Computed values

At the DFT-r2SCAN level, NbRh3Al2 [P4/mmm, #123] shows a bulk modulus of 225 GPa.
According to RPBE, Cr4Al13Si4 [F-43m] (compare: mixture) has a volume in RPBE of 15.74 Å³ per atom, a formation energy in RPBE of -0.166 eV per atom and a largest moment on an atom in RPBE of 0.38 μB.
According to DFT-r2SCAN, YTa(AsO4)2(SeO4) [Cc, #9] has a calculated band gap of 3.69 eV.
At the HSE06 with spin-orbit coupling where it matters, over all directions level, spinel CdAl2O4 [Fd-3m] shows a mean electron effective mass of 0.35 electron masses.
At the DFT-HSE06 level, ZnSb2 [P4_32_12, #96] shows a net magnetic moment of 0.00 μB per atom.
At the DFT-r2SCAN level, Zr2Ni2Ag (201) [P4/mbm, #127] (no spin) shows a work function of 3.73 eV.
According to DFT-r2SCAN, Nb3S2 (001) [I4/mmm, #139] has a surface energy of 0.08 J/m².
According to DFT-r2SCAN, Li2HfZr3N6 [C2/m, #12] has a net magnetic moment of 0.00 μB per atom.